Calculated properties

Task: estimate the PBEsol on rescaled r2SCAN geometries result for interstitial O paired with Mn substituting for Cu in copper dialuminide (CuAl₂) (I4/mcm) (theta phase, supercell of 96 atoms when defect-free) (remark: not checked against measurements; the functionals find different magnetic states).
Answer: binding energy (most stable structure identified, positive for attraction and negative for repulsion) 0.105 eV

Q: What does r²SCAN give for interstitial N paired with Ru substituting for Mo in molybdenum (Mo) (Im3̄m) (periodic simulation cell of 108 sites) (remark: not checked against measurements; the interaction reaches far, so further shells and periodic images may matter)?
A: The binding energy (most stable structure identified, positive for attraction and negative for repulsion) is 0.241 eV.

Task: estimate the RPBE on rescaled r2SCAN geometries result for the F(off-centre, vacant Ru site)–S(Ru site) pair in ruthenium metal (Ru) (P6₃/mmc) (supercell of 96 sites, pair distance 2.58 Å, ideal sites 2.65 Å apart, no shared host neighbours, F with 2 neighbouring Ru) (remark: the same calculation in r2SCAN missed its lab check on indium's pairs in Cu and Ag; may include binding to the vacancy beside F; the interaction reaches far, so further shells and periodic images may matter).
Answer: binding energy (positive for attraction) 1.332 eV

Task: estimate the r²SCAN result for the substitutional Zr-S pair (both on Cu sites) in copper (Cu) (Fm3̄m) (periodic simulation cell of 108 sites) (remark: this method missed its lab check on indium's pairs in Cu and Ag).
Answer: binding energy (most stable structure identified, positive for attraction and negative for repulsion) 0.501 eV

Task: estimate the HSE06+rVV10 on r2SCAN+rVV10 geometries result for one Sb atom on a free-standing 1H-MoTe₂ sheet with an isolated Mo vacancy (remark: the same calculation in r2SCAN+rVV10 missed its lab check).
Answer: E_sheet + E_free atom − E_sheet+atom at the most stable site 3.86 eV, transition-state energy for penetration relative to the free atom -1.59 eV, ΔE_min (ref. adatom on pristine sheet) -3.37 eV and energy of the penetration transition state referenced to the adatom on the pristine sheet -1.09 eV

Task: estimate the rev-vdW-DF2 on r2SCAN+rVV10 geometries result for one Zr atom on defect-free freestanding single-layer 1T-HfSe₂ (remark: the same calculation in r2SCAN+rVV10 missed its lab check; may not be converged).
Answer: E_sheet + E_free atom − E_sheet+atom at the most stable site 5.13 eV and transition-state energy for penetration relative to the free atom -3.33 eV

Task: estimate the RPBE on r2SCAN+rVV10 geometries result for one Sr atom on free-standing monolayer 1H-MoS2 with O in place of both S atoms of one column (remark: the same calculation in r2SCAN+rVV10 missed its lab check; may not be converged).
Answer: E_sheet + E_free atom − E_sheet+atom at the most stable site 1.26 eV, transition-state energy for penetration relative to the free atom 6.06 eV, ΔE_min (ref. adatom on pristine sheet) -0.56 eV and energy of the penetration transition state referenced to the adatom on the pristine sheet 6.76 eV

Q: What does r2SCAN+rVV10 give for single Re atom on free-standing ML 1H-WS₂ with an in-plane S divacancy, both vacancies in the top face at adjacent sites (remark: this method missed its lab check)?
A: The E_sheet + E_free atom − E_sheet+atom at the most stable site is 4.86 eV, the transition-state energy for penetration relative to the free atom is -1.18 eV, the formation energy at the most stable site, referenced to bulk Re is 3.10 eV, the transition-state energy for passing through the sheet, relative to bulk Re is 6.79 eV, the ΔE_min (ref. adatom on pristine sheet) is -3.71 eV and the energy of the penetration transition state referenced to the adatom on the pristine sheet is -0.03 eV.

Task: estimate the r2SCAN+rVV10 result for one Cl atom on free-standing graphene with a divacancy whose 4 rim atoms are replaced by N (remark: barely checked against measurements; a lower site may be missing).
Answer: atomic binding energy at the strongest binding site (free-atom reference, exothermic positive) 0.79 eV, adsorption energy vs ½ Cl₂ at the lowest-energy site 0.50 eV and relative stability vs an adatom on the pristine sheet at the deepest site (negative = more stable) 0.10 eV

Q: What does PBEsol on rescaled r2SCAN geometries give for the C_i-F_Ir defect pair (F off-center) in iridium (Ir) (Fm3̄m) (108-site supercell, C–F distance 1.36 Å, 4 shared host neighbors, C coordinated by 4 Ir and F by 12 Ir) (remark: not checked against measurements; may include binding to the vacancy beside F; the interaction reaches far, so further shells and periodic images may matter)?
A: The binding energy (positive for attraction) is 1.472 eV.

Task: estimate the RPBE on rescaled r2SCAN geometries result for interstitial O paired with Ti substituting for Rh in metallic rhodium (Rh) (Fm3̄m) (108-site supercell, pair separation 4.18 Å, 1 common host neighbor, O coordinated by 4 Rh) (remark: not checked against measurements; the interaction reaches far, so further shells and periodic images may matter).
Answer: binding energy (positive for attraction) 0.086 eV

Q: What does RPBE on rescaled r2SCAN geometries give for the nitrogen-oxygen complex with each atom occupying its own nickel vacancy in an off-centre position in nickel monosilicide (NiSi) (Pnma) (MnP-type, 96-site supercell, r = 3.24 Å (lattice-site spacing 3.34 Å), sharing 1 host neighbour(s), N environment 3 Si, 1 Ni, O environment 3 Si) (remark: not checked against measurements; may include binding to the vacancies beside the guests; the interaction reaches far, so further shells and periodic images may matter)?
A: The binding energy (positive for attraction) is -0.373 eV.

Q: What does rev-vdW-DF2 on r2SCAN+rVV10 geometries give for one N atom on free-standing monolayer h-BN with a six-atom hole (one ring) (remark: barely checked against measurements)?
A: The atomic binding energy at the strongest binding site (free-atom reference, exothermic positive) is 5.12 eV, the adsorption energy vs ½ N₂ at the lowest-energy site is -0.01 eV and the relative stability vs an adatom on the pristine sheet at the deepest site (negative = more stable) is -4.61 eV.

Q: What does RPBE on rescaled r2SCAN geometries give for the C-O interstitial pair in cobalt (Co) (Fm3̄m) (periodic simulation cell of 108 sites) (remark: not checked against measurements)?
A: The binding energy (most stable structure identified, positive for attraction and negative for repulsion) is -0.027 eV.

Q: What does PBEsol on rescaled r2SCAN geometries give for the pair of substitutional Mn on the Al site and off-centre substitutional C on the Ni site in nickel monoaluminide (NiAl) (Pm3̄m) (CsCl-type structure, 108-site supercell) (remark: not checked against measurements; the lone C has another site of nearly the same energy; may include binding to the vacancy beside C)?
A: The binding energy (most stable structure identified, positive for attraction and negative for repulsion) is 0.831 eV.

Task: estimate the HSE06-D3(BJ) on r2SCAN+rVV10 geometries result for a single S atom on free-standing graphene with a six-atom, one-ring hole whose 6 edge atoms are each terminated by one H (remark: barely checked against measurements; a lower state that displaces an atom of the sheet isn't counted).
Answer: atomic binding energy at the strongest binding site (free-atom reference, exothermic positive) 1.47 eV and relative stability vs an adatom on the pristine sheet at the deepest site (negative = more stable) -0.93 eV

Task: estimate the r²SCAN result for the H-N pair (interstitial H and interstitial N) in Nb (Im-3m) (108-site supercell, 3.74 Å apart, sharing 1 host neighbour, H beside 4 Nb, N beside 6 Nb) (remark: not checked against measurements; the interaction reaches far, so further shells and periodic images may matter).
Answer: binding energy (positive for attraction) 0.040 eV

Q: What does r²SCAN give for the substitutional In-Ni pair (both on Ag sites) in elemental silver (Ag) (Fm3̄m) (108-site supercell, pair separation 5.03 Å, lattice-site separation 5.03 Å, 2 common host neighbors) (remark: this method missed its lab check on indium's pairs in Cu and Ag; may not be converged with the k-mesh)?
A: The binding energy (positive for attraction) is -0.006 eV.

Q: What does RPBE on r2SCAN+rVV10 geometries give for Pt adatom on freestanding pristine 1H-WSe₂ monolayer, biaxially stretched by 6% (remark: the same calculation in r2SCAN+rVV10 missed its lab check)?
A: The E_sheet + E_free atom − E_sheet+atom at the most stable site is 2.48 eV and the transition-state energy for penetration relative to the free atom is -1.48 eV.

Task: estimate the PBEsol on rescaled r2SCAN geometries result for the C-C pair (interstitial C) in RuAl (Pm-3m) (CsCl type structure, 108-site supercell) (remark: not checked against measurements).
Answer: binding energy (most stable structure identified, positive for attraction and negative for repulsion) -0.045 eV

Task: estimate the RPBE-D3(0) on r2SCAN+rVV10 geometries result for one Br atom on free-standing pristine monolayer 1H-WSe2 (remark: barely checked against measurements).
Answer: atomic binding energy at the strongest binding site (free-atom reference, exothermic positive) 0.89 eV and adsorption energy vs ½ Br₂ at the lowest-energy site 0.22 eV

Task: estimate the RPBE on rescaled r2SCAN geometries result for the Ti-F complex (substitutional Ti and off-center substitutional F on two Al sites) in aluminum (Al) (Fm3̄m) (108-site supercell, pair separation 2.12 Å, lattice-site separation 2.82 Å, 2 common host neighbors, F coordinated by 2 Al) (remark: the same calculation in r2SCAN missed its lab check on indium's pairs in Cu and Ag; may include binding to the vacancy beside F; the interaction reaches far, so further shells and periodic images may matter).
Answer: binding energy (positive for attraction) -0.154 eV

Q: What does rev-vdW-DF2 give for one Cd atom on free-standing monolayer 1H-TaS2 with O in place of one S of the upper face (remark: the same calculation in r2SCAN+rVV10 missed its lab check)?
A: The E_sheet + E_free atom − E_sheet+atom at the most stable site is 0.49 eV, the transition-state energy for penetration relative to the free atom is 3.54 eV, the formation energy at the most stable site, referenced to bulk Cd is 0.35 eV, the transition-state energy for passing through the sheet, relative to bulk Cd is 4.38 eV, the ΔE_min (ref. adatom on pristine sheet) is 0.02 eV and the energy of the penetration transition state referenced to the adatom on the pristine sheet is 4.05 eV.

Task: estimate the rev-vdW-DF2 on r2SCAN+rVV10 geometries result for single Cl atom on free-standing 1L h-BN with a single B vacancy rimmed by 3 substitutional O atoms (remark: barely checked against measurements).
Answer: atomic binding energy at the strongest binding site (free-atom reference, exothermic positive) 0.73 eV, adsorption energy vs ½ Cl₂ at the lowest-energy site 0.69 eV and relative stability vs an adatom on the pristine sheet at the deepest site (negative = more stable) 0.01 eV